Calculated properties

Crystal & Space group & Case & Method & Result \\
\hline
AgNi$_{2}$V & P4/mmm & - & r2SCAN & unit cell dimension a 2.656 Å; c 7.230 Å; theoretical density 8.992 g/cc; average nearest-neighbor distance 2.531 Å \\
Sr2AsI & R-3m & -1.5% uniaxial strain along [1-100] & HSE06 & unit cell dimension a 4.570 Å; c 23.70 Å; theoretical density 4.343 g/cc; average nearest-neighbor distance 3.186 Å; distance from iodine to the closest atom in its first coordination shell 3.554 Å; longest center-to-vertex distance in the I coordination polyhedron 3.576 Å \\